{"formula": "BeTe", "sg": "F-43m", "case": "+2% [111] uniaxial strain", "xc": "CHGNet 0.3.0 (machine-learned potential)", "energy relative to the unstrained cell [meV/atom]": 2.177, "uniaxial stress, positive in tension [GPa]": 1.492}